According to r²SCAN+rVV10 with HSE06 band edges, a film of Pt(001) on K-ended KMgF$_{3}$(001) has a Schottky barrier height for electrons of 6.14 eV. At the r²SCAN+rVV10 level, P-3m1 PtS2(0001) on Fd-3m C(110) shows a minimum interfacial distance of 1.90 Å. At the r²SCAN+rVV10 with HSE06 band edges level, a film of Ag(111) on Pb-ended PbTiO$_{3}$(100) shows a Schottky barrier height for electrons of 1.45 eV. According to r²SCAN+rVV10, CdAs$_{2}$(100) (I4$_{1}$22)/Al$_{2}$O$_{3}$(0001) (R$\bar{3}$c) has a work of interfacial separation of 0.91 J/m^2, a minimum interfacial distance of 2.32 Å and an interface dipole Δ of 1.38 eV. According to r²SCAN+rVV10, Sr$_{2}$Sn(100) (Pnma)/Si$_{2}$N$_{2}$O(110) (Cmc2$_{1}$) has a work of interfacial separation of 2.33 J/m^2, a minimum interfacial distance of 2.56 Å and an interface dipole Δ of -1.94 eV. According to r²SCAN+rVV10, WC(11$\bar{2}$0) (P$\bar{6}$m2)/Ba$_{2}$TiSi$_{2}$O$_{8}$(100) (P4bm) (remark: this method failed a lab check: work of separation) has a work of interfacial separation of 1.47 J/m^2. According to r²SCAN+rVV10, Bi$_{2}$Al$_{4}$O$_{9}$(100) (Pbam)/AlInP$_{2}$(112) (P$\bar{4}$m2) [zincblende (110)] has a work of interfacial separation of 0.87 J/m^2, a minimum interfacial distance of 1.78 Å and an interface dipole Δ of -2.48 eV. According to r²SCAN+rVV10 with HSE06 band edges, a NiAl(110) (Pm$\bar{3}$m)/MgGeAs$_{2}$(110) (I$\bar{4}$2d) Schottky contact (remark: this method failed a lab check: a barrier's change between two metals on one substrate) has a Schottky barrier height for electrons of 0.58 eV and a Schottky barrier height for holes of 0.93 eV. At the r²SCAN+rVV10 level, ScPt(110) (Pm$\bar{3}$m)/Sb$_{2}$Te$_{2}$Se(0001) (R$\bar{3}$m) (remark: this method failed a lab check: work of separation) shows a work of interfacial separation of 1.00 J/m^2. At the r²SCAN+rVV10 with HSE06 band edges level, a Ti$_{2}$AlC(0001) (P6$_{3}$/mmc)/Zn$_{3}$P$_{2}$(101) (P4$_{2}$/nmc) Schottky contact (remark: this method failed a lab check: a barrier's change between two metals on one substrate) shows a Schottky barrier height for electrons of 0.51 eV and a Schottky barrier height for holes of 0.66 eV. Experiment gives TiN on ZrO2 a Schottky barrier for electrons of 2 eV (film, in ZrO2/SrO/ZrO2 capacitor stack, approximate, internal photoemission). At the r²SCAN+rVV10 with HSE06 band edges level, a film of TiN(001) on baddeleyite-type ZrO$_{2}$($\bar{1}$11) shows a Schottky barrier height for electrons of 1.00 eV. At the r²SCAN level, RuGa/H-terminated diamond(100) shows a γ$_{int}$ of 1.23 J/m^2. According to r²SCAN, AuCu$_{3}$/ZnO(0001) has a γ$_{int}$ of 1.16 J/m^2. According to r²SCAN+rVV10, YCuS$_{2}$(100) (Pnma)/CuSbS$_{2}$(001) (Pnma) has a work of interfacial separation of 0.83 J/m^2, a minimum interfacial distance of 2.29 Å and an interface dipole Δ of 0.02 eV. At the r²SCAN with HSE06 band edges level, ScSb/β-Ga$_{2}$O$_{3}$(001) (remark: this method failed its lab check) shows a Schottky barrier height for electrons of -0.08 eV and a Schottky barrier height for holes of 4.26 eV. According to r²SCAN+rVV10 with HSE06 band edges, I-42d AgInSe2(110) on I-42d AgGaTe2(110) (remark: not checked against measurements) has a valence band step from AgGaTe$_{2}$ to AgInSe$_{2}$ of -0.54 eV and a conduction band step from AgGaTe$_{2}$ to AgInSe$_{2}$ of -0.71 eV. At the r²SCAN+rVV10 with HSE06 band edges level, the ZrOS(110) (P2$_{1}$3)/ZnGa$_{2}$O$_{4}$(110) (Fd$\bar{3}$m) interface shows a valence band step from ZnGa$_{2}$O$_{4}$ to ZrOS of 1.72 eV and a conduction band step from ZnGa$_{2}$O$_{4}$ to ZrOS of 0.78 eV. According to r²SCAN, Ir2Si on AlN(10-10) has a γ$_{int}$ of 1.75 J/m^2. According to r²SCAN with HSE06's opening, amorphous SiO2/largely crystalline HfO2 with an oxide layer of 50% Yb and 50% Zr, at 3.6×10¹⁴ cations/cm² (remark: a learned potential made the glass; this method failed its lab check; 4f levels left out) has a computed slab E$_{g}$ of 5.144 eV. According to r²SCAN with HSE06 band edges, TiZn$_{2}$/AlAs(001) (remark: this method failed its lab check) has a Schottky barrier height for electrons of 0.93 eV and a Schottky barrier height for holes of 1.06 eV. At the r²SCAN+rVV10 level, ScB$_{2}$(10$\bar{1}$1) (P6/mmm)/Bi$_{4}$Te$_{3}$(10$\bar{1}$1) (R$\bar{3}$m) shows a minimum interfacial distance of 2.25 Å and an interface dipole Δ of -0.72 eV. According to r²SCAN, C$_{49}$-TiSi$_{2}$/CdSe(000$\bar{1}$) has a γ$_{int}$ of 0.08 J/m^2. According to r²SCAN+rVV10, a film of Zr(0001) on TeO$_{2}$(101) (remark: the interface didn't stay intact; this method failed its lab check) has a work of separation (WoS) of 6.45 J/m^2, a W$_{adh}$ (upper limit 2 × metal surface energy) of 3.90 J/m^2 and a wetting angle of 0 °. According to r²SCAN+rVV10 with HSE06 band edges, CuAu(101) on ZrO2(100) (polar orthorhombic hafnia structure) has a Schottky barrier height for electrons of 1.47 eV. At the r²SCAN+rVV10 level, Nb$_{2}$B$_{3}$(010) (Cmcm)/Pd(110) (Fm$\bar{3}$m) shows a work of interfacial separation of 4.82 J/m^2, a minimum interfacial distance of 2.22 Å and a contact potential of -0.89 eV. At the HSE06 level, Ga_Si substitutional impurity at the TiN(001)∥Si(001) interface (at a coverage of 1.35 × 10¹⁴ atoms cm⁻²) (remark: a coarse k-mesh; an idealized interface; the same calculation in r2SCAN failed its lab check) shows an n-SBH shift relative to the undoped interface of 0.15 eV. At the r²SCAN+rVV10 level, Ni$_{2}$Si(001) (Pnma)/SrCaSi(100) (Pnma) (remark: this method failed a lab check: work of separation) shows a work of interfacial separation of 1.95 J/m^2. At the r²SCAN+rVV10 level, AlAs(110) (F$\bar{4}$3m)/Mg$_{2}$Ge(111) (Fm$\bar{3}$m) shows a work of interfacial separation of 0.73 J/m^2, a minimum interfacial distance of 2.51 Å and an interface dipole Δ of 1.57 eV. At the r²SCAN+rVV10 with HSE06 band edges level, a TbAs(100) (Fm$\bar{3}$m)/BN(0001) (P6$_{3}$/mmc) Schottky contact (remark: this method failed a lab check: a barrier's change between two metals on one substrate; 4f levels left out) shows a Schottky barrier height for electrons of 2.47 eV and a Schottky barrier height for holes of 3.05 eV. At the r²SCAN+rVV10 level, BAs(110) (F$\bar{4}$3m)/BaTiO$_{3}$(010) (Amm2) shows a work of interfacial separation of 1.48 J/m^2, a minimum interfacial distance of 1.43 Å and an interface dipole Δ of 1.36 eV. At the r²SCAN+rVV10 level, I4/mmm HfH2(101) on Fm-3m CeO2(111) (remark: this method failed a lab check: work of separation) shows a work of interfacial separation of 1.93 J/m^2. At the r²SCAN+rVV10 level, NbSi$_{2}$(10$\bar{1}$0) (P6$_{2}$22)/Sb$_{2}$Se$_{3}$(100) (Pnma) shows a minimum interfacial distance of 2.40 Å and an interface dipole Δ of -0.70 eV.